Computed values

- AgAl3As2Se2 (P-4m2, No. 115): HSE06 hybrid DFT lattice thermal conductivity κ_a at 300 K (Boltzmann transport, HSE06 hybrid functional) 4.13 W m-1 K-1, b-axis lattice thermal conductivity at 300 K (HSE06, phonon BTE) 4.13 W m-1 K-1, HSE06 lattice thermal conductivity κ_lat in the c direction at 300 K from the phonon Boltzmann equation 1.29 W m-1 K-1, mean free path above which phonons carry half of the heat at 300 K (Boltzmann transport, HSE06) 16.5 nm, isotropic average of κ_l at 300 K in the absence of isotopic disorder (HSE06 Boltzmann transport calculation) 3.20 W m-1 K-1, τ_4ph⁻¹/τ_tot⁻¹ for heat-carrying phonons at T = 300 K (HSE06, Boltzmann equation) 22.2 %
- NiWO4 (P2/c, No. 13): HSE06 hybrid DFT (remark: without scattering by spins) lattice thermal conductivity κ_a at 300 K (Boltzmann transport, HSE06 hybrid functional) 7.14 W m-1 K-1, b-axis lattice thermal conductivity at 300 K (HSE06, phonon BTE) 5.68 W m-1 K-1, HSE06 lattice thermal conductivity κ_lat in the c direction at 300 K from the phonon Boltzmann equation 10.50 W m-1 K-1, isotropic average of κ_l at 300 K in the absence of isotopic disorder (HSE06 Boltzmann transport calculation) 7.83 W m-1 K-1, largest eigenvalue of the κ_l tensor at 300 K (HSE06 + BTE) 10.50 W m-1 K-1
- CaSnO3 (R-3): HSE06 hybrid DFT lattice thermal conductivity κ_a at 300 K (Boltzmann transport, HSE06 hybrid functional) 13.37 W m-1 K-1, b-axis lattice thermal conductivity at 300 K (HSE06, phonon BTE) 13.37 W m-1 K-1, HSE06 lattice thermal conductivity κ_lat in the c direction at 300 K from the phonon Boltzmann equation 9.15 W m-1 K-1, mean free path above which phonons carry half of the heat at 300 K (Boltzmann transport, HSE06) 68.9 nm, isotropic average of κ_l at 300 K in the absence of isotopic disorder (HSE06 Boltzmann transport calculation) 12.15 W m-1 K-1, τ_4ph⁻¹/τ_tot⁻¹ for heat-carrying phonons at T = 300 K (HSE06, Boltzmann equation) 3.1 % [measured: CaSnO3 (Pnma): thermal conductivity = 0.0333 W/(cm K) (ceramic, 338.6 K, sample density 5.08 g/cm3, water absorption 0.57%, longitudinal heat flow), thermal conductivity = 0.0302 W/(cm K) (ceramic, 317.9 K, sample density 5.08 g/cm3, water absorption 0.57%, longitudinal heat flow)]
- PdPtS2 (P4_2/m, No. 84): HSE06 hybrid DFT lattice thermal conductivity κ_a at 300 K (Boltzmann transport, HSE06 hybrid functional) 32.17 W m-1 K-1, b-axis lattice thermal conductivity at 300 K (HSE06, phonon BTE) 32.17 W m-1 K-1, HSE06 lattice thermal conductivity κ_lat in the c direction at 300 K from the phonon Boltzmann equation 24.47 W m-1 K-1, mean free path above which phonons carry half of the heat at 300 K (Boltzmann transport, HSE06) 184.3 nm, isotropic average of κ_l at 300 K in the absence of isotopic disorder (HSE06 Boltzmann transport calculation) 32.39 W m-1 K-1, τ_4ph⁻¹/τ_tot⁻¹ for heat-carrying phonons at T = 300 K (HSE06, Boltzmann equation) 10.0 %
- BaAu2SnTe4 (I222): HSE06 hybrid DFT lattice thermal conductivity κ_a at 300 K (Boltzmann transport, HSE06 hybrid functional) 0.53 W m-1 K-1, b-axis lattice thermal conductivity at 300 K (HSE06, phonon BTE) 0.21 W m-1 K-1, HSE06 lattice thermal conductivity κ_lat in the c direction at 300 K from the phonon Boltzmann equation 0.38 W m-1 K-1, mean free path above which phonons carry half of the heat at 300 K (Boltzmann transport, HSE06) 8.3 nm, isotropic average of κ_l at 300 K in the absence of isotopic disorder (HSE06 Boltzmann transport calculation) 0.37 W m-1 K-1, τ_4ph⁻¹/τ_tot⁻¹ for heat-carrying phonons at T = 300 K (HSE06, Boltzmann equation) 19.3 %
- ZnTa2O6 (Pbcn): HSE06 hybrid DFT lattice thermal conductivity κ_a at 300 K (Boltzmann transport, HSE06 hybrid functional) 3.10 W m-1 K-1, b-axis lattice thermal conductivity at 300 K (HSE06, phonon BTE) 2.36 W m-1 K-1, HSE06 lattice thermal conductivity κ_lat in the c direction at 300 K from the phonon Boltzmann equation 3.91 W m-1 K-1, mean free path above which phonons carry half of the heat at 300 K (Boltzmann transport, HSE06) 19.8 nm, isotropic average of κ_l at 300 K in the absence of isotopic disorder (HSE06 Boltzmann transport calculation) 3.16 W m-1 K-1, τ_4ph⁻¹/τ_tot⁻¹ for heat-carrying phonons at T = 300 K (HSE06, Boltzmann equation) 10.4 %
- ordered Cs1.5K0.5HfO3 (P6_3/mcm, No. 193): HSE06 hybrid DFT lattice thermal conductivity κ_a at 300 K (Boltzmann transport, HSE06 hybrid functional) 3.29 W m-1 K-1, b-axis lattice thermal conductivity at 300 K (HSE06, phonon BTE) 3.29 W m-1 K-1, HSE06 lattice thermal conductivity κ_lat in the c direction at 300 K from the phonon Boltzmann equation 1.61 W m-1 K-1, mean free path above which phonons carry half of the heat at 300 K (Boltzmann transport, HSE06) 12.9 nm, isotropic average of κ_l at 300 K in the absence of isotopic disorder (HSE06 Boltzmann transport calculation) 2.73 W m-1 K-1, τ_4ph⁻¹/τ_tot⁻¹ for heat-carrying phonons at T = 300 K (HSE06, Boltzmann equation) 10.0 %
- La2(SeO3)3 (Cc, No. 9): HSE06 hybrid DFT lattice thermal conductivity κ_a at 300 K (Boltzmann transport, HSE06 hybrid functional) 0.96 W m-1 K-1, b-axis lattice thermal conductivity at 300 K (HSE06, phonon BTE) 1.14 W m-1 K-1, HSE06 lattice thermal conductivity κ_lat in the c direction at 300 K from the phonon Boltzmann equation 1.20 W m-1 K-1, mean free path above which phonons carry half of the heat at 300 K (Boltzmann transport, HSE06) 12.5 nm, isotropic average of κ_l at 300 K in the absence of isotopic disorder (HSE06 Boltzmann transport calculation) 1.09 W m-1 K-1, τ_4ph⁻¹/τ_tot⁻¹ for heat-carrying phonons at T = 300 K (HSE06, Boltzmann equation) 13.5 %
- CuBe2BS4 (Pmn2_1, No. 31): HSE06 hybrid DFT lattice thermal conductivity κ_a at 300 K (Boltzmann transport, HSE06 hybrid functional) 17.03 W m-1 K-1, b-axis lattice thermal conductivity at 300 K (HSE06, phonon BTE) 16.12 W m-1 K-1, HSE06 lattice thermal conductivity κ_lat in the c direction at 300 K from the phonon Boltzmann equation 19.24 W m-1 K-1, mean free path above which phonons carry half of the heat at 300 K (Boltzmann transport, HSE06) 309.6 nm, isotropic average of κ_l at 300 K in the absence of isotopic disorder (HSE06 Boltzmann transport calculation) 17.71 W m-1 K-1, τ_4ph⁻¹/τ_tot⁻¹ for heat-carrying phonons at T = 300 K (HSE06, Boltzmann equation) 5.1 %
- SnW2O8 (P2/c, No. 13): HSE06 hybrid DFT lattice thermal conductivity κ_a at 300 K (Boltzmann transport, HSE06 hybrid functional) 9.85 W m-1 K-1, b-axis lattice thermal conductivity at 300 K (HSE06, phonon BTE) 7.64 W m-1 K-1, HSE06 lattice thermal conductivity κ_lat in the c direction at 300 K from the phonon Boltzmann equation 10.22 W m-1 K-1, mean free path above which phonons carry half of the heat at 300 K (Boltzmann transport, HSE06) 94.6 nm, isotropic average of κ_l at 300 K in the absence of isotopic disorder (HSE06 Boltzmann transport calculation) 8.94 W m-1 K-1, τ_4ph⁻¹/τ_tot⁻¹ for heat-carrying phonons at T = 300 K (HSE06, Boltzmann equation) 3.8 %
- PtGeSe (Pca2_1, No. 29): HSE06 hybrid DFT lattice thermal conductivity κ_a at 300 K (Boltzmann transport, HSE06 hybrid functional) 18.71 W m-1 K-1, b-axis lattice thermal conductivity at 300 K (HSE06, phonon BTE) 15.40 W m-1 K-1, HSE06 lattice thermal conductivity κ_lat in the c direction at 300 K from the phonon Boltzmann equation 20.29 W m-1 K-1, mean free path above which phonons carry half of the heat at 300 K (Boltzmann transport, HSE06) 140.4 nm, isotropic average of κ_l at 300 K in the absence of isotopic disorder (HSE06 Boltzmann transport calculation) 18.73 W m-1 K-1, τ_4ph⁻¹/τ_tot⁻¹ for heat-carrying phonons at T = 300 K (HSE06, Boltzmann equation) 1.9 %
- ScAlO3 (Pna21): HSE06 hybrid DFT lattice thermal conductivity κ_a at 300 K (Boltzmann transport, HSE06 hybrid functional) 6.13 W m-1 K-1, b-axis lattice thermal conductivity at 300 K (HSE06, phonon BTE) 4.13 W m-1 K-1, HSE06 lattice thermal conductivity κ_lat in the c direction at 300 K from the phonon Boltzmann equation 4.57 W m-1 K-1, mean free path above which phonons carry half of the heat at 300 K (Boltzmann transport, HSE06) 23.6 nm, isotropic average of κ_l at 300 K in the absence of isotopic disorder (HSE06 Boltzmann transport calculation) 4.97 W m-1 K-1, τ_4ph⁻¹/τ_tot⁻¹ for heat-carrying phonons at T = 300 K (HSE06, Boltzmann equation) 3.9 %